Simulation summary

Al2Fe4Mn (R-3m, #166), at 2 GPa by MS-B86bl → calculated electronic band gap 0.00 eV
cubic perovskite NbO3Sr (Pm-3m, #221) by TM → density of states within about 0.2 eV of the Fermi energy 0.250 states/eV per atom
YCuSnS3 (P21/m), +3% biaxial strain in the (001) plane by HSE06 hybrid DFT → a 4.143 angstrom, lattice constant b 10.56 angstrom, length of lattice vector c 6.577 angstrom, theoretical density 4.434 g/cm³, mean nearest-neighbor separation 2.465 angstrom, smallest first-neighbour distance of tin 2.667 angstrom
MgHgZn8Se6Te4 (C2) by PET-OMat-S (machine-learned potential) (remark: without LO-TO splitting) → top zone-centre optical mode 285 cm⁻¹
Sn5S2SeTe2 (R-3m), +1.6% biaxial strain in the (0001) plane by r2SCAN meta-GGA → total energy per atom referenced to zero strain 3.448 meV atom⁻¹, half-trace of the in-plane stress tensor (compression negative) 1.230 GPa
ordered Ge1.5Si1.5N4 (R3, #146) by DFT (PBEsol) → electron effective mass m* 0.36 m0
ordered AuAl0.5Ga0.5Se2 (I-4, #82) by rSCAN → average volume per atom 24.4 A^3/atom
GaMoNb4 (P4/mcc, #124), on the lattice of Hf4MoGa by HSE06 hybrid DFT → calculated electronic band gap 0.00 eV
Sn4Ti6Zr (R-3m, #166) by MS1 (remark: doubtful: it includes the strain energy of another functional's geometry) → formation energy -0.49 eV per atom
Ba2FeO6Pb (Fm-3m, #225), at 12 GPa by LDA+U+SOC (remark: not the ground state) → calculated electronic band gap 0.00 eV
AgC6F5 (Cmcm), +3.38% shear strain between [001] and [100] by DFT-LDA → calculated direct band gap 3.332 eV
CdO10V4 (Amm2, #38), +1.5% uniaxial strain along [001] by HSE06 hybrid DFT → total magnetic moment per atom 0.13 μB/atom
CuMo8 (I4/mmm, #139) by DFT-LDA → density of states within about 0.2 eV of the Fermi energy 0.797 states/eV per atom
Er3Co2Zn (P4/mmm) by DFT (PBEsol) → formation energy -0.20 eV per atom
HfO6Pb2Sr (P4mm, #99) by HSE06 hybrid DFT → calculated electronic band gap 1.82 eV
CdPbRb2 (Cmcm, #63) by PET-MAD-S 1.6 (machine-learned potential) → G_VRH 5.36 GPa, Young's modulus E in the Hill approximation 13.82 GPa, Poisson's ratio (Voigt–Reuss–Hill average) 0.290, polycrystalline longitudinal sound velocity 1.972 km/s, transverse wave speed c_T in a polycrystalline solid 1.073 km/s, Debye temperature from elastic wave velocities 101.1 K
AgAuLa2Sn4 (Amm2, #38) by r²SCAN+rVV10+SOC → formation energy -0.57 eV per atom
GdBi2O4Cl (P4/mmm) by DFT (PBEsol) → largest single-site spin moment (m_max) 6.819 Bohr magnetons
Ba2O6PrRu (P4/mmm, #123) by MACE-MPA-0 (machine-learned potential) → formation energy -2.38 eV per atom
CaGa2GePd (I4mm, #107) by GAM → formation energy -0.39 eV per atom
Au8Fe3 (C2/m, #12), spins alternating (010) planes by r²SCAN+rVV10 → average volume per atom 16.2 A^3/atom
CH7F5N6O2S (P-1, #2), at 3 GPa by HSE06+D3(BJ) → calculated electronic band gap 4.68 eV
Al6As5Sb (Pm, #6) by DFT (PBEsol) → strong-absorption edge at α = 10 × 10⁴ cm⁻¹ 2.501 eV, reflectivity at 589 nm 35.07 %, refractive index n (λ = 589 nm) 3.900, extinction coefficient at 589 nm 0.129, refractive index n (λ = 193 nm) 1.031, extinction coefficient at 193 nm 2.563
C2SiV (R3m, #160) by RPA@r²SCAN → formation energy 0.09 eV per atom